gallium antimonide-I by PET-MAD-S 1.6 (machine-learned potential) -> volume 28.9 Å³/atom
copper diselenide(110) surface (Pa3̄), 8.7 Å film by GGA-PBE -> mean distance to the nearest neighbour 2.412 Å, distance between the film's outermost nuclei 8.594 Å, shortest distance between two atoms 2.367 Å
TaMo (Cmmm), (100) surface, 9.7 Å film by GGA-PBE -> density of states within about 0.2 eV of the Fermi level 1.277 states/eV per atom
PdCo₃GeSi₃ (R3), Pb replacing Ge, 1 in 4 by AM05 -> density of states within about 0.4 eV of the Fermi level 0.382 states/eV per atom